Simulation summary

Formula  System  Theory  Remark  Result
body-centered tetragonal indium metal  -  r²SCAN + SOC + Boltzmann transport  -  phonon-limited electrical resistivity along a at 373 K 13.0 micro-ohm cm; c-axis phonon-limited resistivity at 373 K 14.0 micro-ohm cm; direction-averaged phonon-limited resistivity at 373 K 13.3 micro-ohm cm
Si-C bond breaking in the Si(OH)$_{3}$-CH$_{2}$SiH$_{3}$ model cluster for SiC or SiCO (etch species: HF$_{2}$⁻, solvent: water)  2 additional explicit H₂O, etchant at 1 mol L⁻¹, associative reaction path  B3LYP-D4/C-PCM  this method missed its lab check  ΔG at 25 °C from the lower to the upper of the two points defining the ωB97M-V barrier 165.4 kJ/mol
H-terminated Ge(111) (one H per surface Ge atom)  etch step (*Ge)3GeH + HF(g) + H2O(g) → (*Ge)2GeHF + *GeH + H2O(g) (HF breaking the Ge-Ge back bond, with H2O as the proton's relay), simulation cell of 1.25 nm²  r²SCAN+rVV10  its k-points omit Γ, so the gap may be too wide  vacuum-aligned lowest unoccupied level of the product slab, free of gaseous products -3.39 eV
bare TiN(100) surface  reaction HfCl4 → HfCl3* + Cl*, A = 1.16 nm² per cell  r²SCAN+rVV10  -  Hf–Cl separation at the saddle point for the bond that breaks 3.93 Å; lower bound on ν$_{imag}$ of the transition state 75 cm^-1; zero-point energy correction to the transition-state energy relative to the separated reactants 0.02 eV